conversion of one adsorbed N₂H₄ to 2 adsorbed NH₂ species on the rhodium (211) surface precovered by CH₂CHCH₂ at an areal density of 2.8 per nm², A = 1.07 nm² / harmonic transition-state theory on RPBE//rev-vdW-DF2 (remark: any barrier to entering the layer is left out) / common logarithm of the reaction probability per surface collision from the gas phase at 300 °C, layer blocking not included: -6.3
decomposition of surface-bound HCOOH to surface-bound HCOO and H on Ir(111) with 7.8 coadsorbed CO per nm², A = 1.03 nm² / harmonic transition-state theory on optB88-vdW//rev-vdW-DF2 (remark: the same calculation in rev-vdW-DF2 missed its lab check on clean surfaces' barriers; the layer rearranges into a higher form than its reference, and a lower one may exist; any barrier to entering the layer is left out) / common logarithm of the reaction probability per surface collision from the gas phase at 300 °C, layer blocking not included: -2.5
the reaction Ru(CH2CHCH2)2(cod)* → Ru(CH2CHCH2)(CH2CCH2)(cod)* + H* on Ru(0001) precovered with 7.5 CO per nm², 1.59 nm² cell, cod: 1,5-cyclooctadiene / harmonic transition-state theory on r2SCAN+rVV10//rev-vdW-DF2 (remark: the same calculation in rev-vdW-DF2 missed its lab check on clean surfaces' barriers; any barrier to entering the layer is left out; may be too fast, as any rise to the separated fragments isn't counted) / common logarithm of the reaction probability per surface collision from the gas phase at 300 °C, layer blocking not included: 0.0
MoCl₄* → MoCl₃* + Cl* on Mo(110) precovered with 14.3 Al/nm², A = 1.12 nm² / harmonic transition-state theory on RPBE//rev-vdW-DF2 (remark: may be too fast, as any rise to the separated fragments isn't counted; further bonds break past the saddle) / log10 γ at 300 °C, γ = reaction probability per gas-surface collision: 0.0
SiH₂Cl₂* dissociation into SiHCl₂* and H* on Si-terminated NbSi₂(10-12) with 16.3 preadsorbed F atoms per nm², A = 1.53 nm² / harmonic transition-state theory on RPBE//rev-vdW-DF2 (remark: the layer has a lower arrangement that the search missed; the surface itself rearranges; counts from the reactant's rearranged layer; may include a further rebuilding of the surface; no saddle, and the path may rise further) / common logarithm of the reaction probability per surface collision from the gas phase at 300 °C, layer blocking not included: -20.3
reaction Ni(iPr-amd)2* → Ni(iPr-amd)* + iPr-amd* on Al/Ni-terminated NiAl(110) precovered with 4.9 C2H5 per nm², 1.64 nm² cell, iPr-amd: N,N'-diisopropylacetamidinate / harmonic transition-state theory on RPBE//rev-vdW-DF2 (remark: the barrier may be too high, as the path starts above the reactants' lowest state; may be too fast, as any rise to the separated fragments isn't counted) / common logarithm of the reaction probability per surface collision from the gas phase at 300 °C, layer blocking not included: -47.6
the reaction Ti(CH3)Cl3* → TiCl3* + CH3* on Si/Ti-terminated Ti5Si3(0001) / harmonic transition-state theory on r2SCAN+rVV10//rev-vdW-DF2 (remark: the same calculation in rev-vdW-DF2 missed its lab check on barriers; a stray imaginary mode, so a lower structure may lie near; run without spin, with rev-vdW-DF2's change with spin added; the program warned about an electronic state; it probably has a faster way to split) / log10 γ at 300 °C, γ = reaction probability per gas-surface collision: 0.0
reaction AlH3(N(CH3)3)* → AlH2(N(CH3)3)* + H* on Al/Sc-terminated Al3Sc(111) precovered with 3.4 N(CH3)2 per nm², A = 1.16 nm² / harmonic transition-state theory on rev-vdW-DF2 (remark: this method missed its lab check on clean surfaces' barriers; the layer rearranges into a higher form than its reference, and a lower one may exist; may be too fast, as any rise to the separated fragments isn't counted) / common logarithm of the reaction probability per surface collision from the gas phase at 300 °C, layer blocking not included: -0.9
reaction RuCl₂(CO)₃* → RuCl₂(CO)₂* + CO* on Al-terminated RuAl(100) whose surface already holds 3.7 C₂H₅ per nm², A = 1.07 nm² / harmonic transition-state theory on r2SCAN+rVV10//rev-vdW-DF2 (remark: the same calculation in rev-vdW-DF2 missed its lab check on clean surfaces' barriers; may be too fast, as any rise to the separated fragments isn't counted) / common logarithm of the reaction probability per surface collision from the gas phase at 300 °C, layer blocking not included: 0.0
elementary step *SiH₄ → *SiH₃ + *H on Si-terminated C54-TiSi₂(111) in the presence of 3.7 preadsorbed N(CH₃)₂ per nm², A = 1.36 nm² / harmonic transition-state theory on r2SCAN+rVV10//rev-vdW-DF2 (remark: the same calculation in rev-vdW-DF2 missed its lab check on clean surfaces' barriers; the barrier may be far too high, as the top wasn't joined to the reactant; any barrier to entering the layer is left out; no saddle, as the path falls straight to the products) / common logarithm of the reaction probability per surface collision from the gas phase at 300 °C, layer blocking not included: -4.9
Si₃H₈* dissociation into SiH₃SiHSiH₃* and H* on Si-terminated Mo₃Si(110) with 7.4 preadsorbed Br atoms per nm², A = 1.35 nm² / harmonic transition-state theory on r2SCAN+rVV10//rev-vdW-DF2 (remark: the same calculation in rev-vdW-DF2 missed its lab check on clean surfaces' barriers; the saddle has no imaginary mode on a rigid slab) / common logarithm of the reaction probability per surface collision from the gas phase at 300 °C, layer blocking not included: -12.4
the reaction Ta(CH3)3Cl2* → Ta(CH2)(CH3)2Cl2* + H* on Al-terminated Al3Ta(110) precovered with 17.9 Ta per nm², 1.4 nm² cell / harmonic transition-state theory on r2SCAN+rVV10//rev-vdW-DF2 (remark: the same calculation in rev-vdW-DF2 missed its lab check on clean surfaces' barriers; may be too fast, as any rise to the separated fragments isn't counted) / log10 γ at 300 °C, γ = reaction probability per gas-surface collision: 0.0
SiH₂I₂* dissociation to SiH₂I* and I* on the Co/Si-terminated CoSi(100) surface at a preadsorbed Cl coverage of 8.5 nm⁻², A = 1.17 nm² / harmonic transition-state theory on rev-vdW-DF2 (remark: this method missed its lab check on clean surfaces' barriers; the saddle has no imaginary mode on a rigid slab; the surface itself rearranges; the layer rearranges into a higher form than its reference, and a lower one may exist; the barrier may be too low, as DFT didn't follow the whole path) / common logarithm of the reaction probability per surface collision from the gas phase at 300 °C, layer blocking not included: -22.9
the reaction MoI4* → MoI3* + I* on Si-terminated tetragonal MoSi2(112) precovered with 4.0 N(CH3)2 per nm², 1.24 nm² cell / harmonic transition-state theory on RPBE//rev-vdW-DF2 (remark: the saddle has no imaginary mode on a rigid slab; the layer rearranges into a higher form than its reference, and a lower one may exist; may be too fast, as any rise to the separated fragments isn't counted) / common logarithm of the reaction probability per surface collision from the gas phase at 300 °C, layer blocking not included: -25.6
reaction SiH3N(CH3)2* → SiH2N(CH3)2* + H* on Si-terminated CoSi2(111) precovered with 2.7 Me-amd per nm², 1.49 nm² cell, Me-amd: N,N'-dimethylacetamidinate / harmonic transition-state theory on r2SCAN+rVV10//rev-vdW-DF2 (remark: the same calculation in rev-vdW-DF2 missed its lab check on clean surfaces' barriers; the layer has a lower arrangement that the search missed; may be too fast, as any rise to the separated fragments isn't counted) / common logarithm of the reaction probability per surface collision from the gas phase at 300 °C, layer blocking not included: -6.6
RuCl₄* dissociation to RuCl₃* + Cl* on the Ru/Si termination of CsCl-type RuSi(110), Cl-precovered at 6.2 nm⁻², A = 0.97 nm² / harmonic transition-state theory on optB88-vdW//rev-vdW-DF2 (remark: the same calculation in rev-vdW-DF2 missed its lab check on clean surfaces' barriers; the saddle has no imaginary mode on a rigid slab; the surface itself rearranges; the layer rearranges into a higher form than its reference, and a lower one may exist; the search may have missed a lower arrangement of the layer; any barrier to entering the layer is left out; may be too fast, as any rise to the separated fragments isn't counted) / common logarithm of the reaction probability per surface collision from the gas phase at 300 °C, layer blocking not included: 0.0
Ta(CH₃)₃Cl₂* ⟶ Ta(CH₃)₃Cl* + Cl* on a 7.9 nm⁻² Cl-precovered, Si-terminated TaSi₂(10-12) surface, A = 1.53 nm² / harmonic transition-state theory on optB88-vdW//rev-vdW-DF2 (remark: the same calculation in rev-vdW-DF2 missed its lab check on clean surfaces' barriers; the layer has a lower arrangement that the search missed; the surface itself rearranges; counts from the reactant's rearranged layer; the top may be too high, as its layer is in a higher form than the reactant's; may include a further rebuilding of the surface; no saddle was found on the path; may be too fast, as any rise to the separated fragments isn't counted) / common logarithm of the reaction probability per surface collision from the gas phase at 300 °C, layer blocking not included: -8.2
H elimination from adsorbed SiH₄ to adsorbed SiH₃ on Si-terminated RhSi(011) (MnP-type, lattice axes b < a < c) carrying 8.8 Cl/nm², A = 1.58 nm² / harmonic transition-state theory on RPBE//rev-vdW-DF2 (remark: any barrier to entering the layer is left out; the saddle is mainly another motion than the bond's breaking) / common logarithm of the reaction probability per surface collision from the gas phase at 300 °C, layer blocking not included: -14.5
the reaction HI* → H* + I* on Ni-terminated δ-Ni2Si(100) (axes b < a < c) precovered with 6.7 I per nm², 1.05 nm² cell / harmonic transition-state theory on RPBE//rev-vdW-DF2 (remark: the barrier may be too high, as the path starts above the reactants' lowest state; any barrier to entering the layer is left out; the saddle is mainly another motion than the bond's breaking) / common logarithm of the reaction probability per surface collision from the gas phase at 300 °C, layer blocking not included: -7.8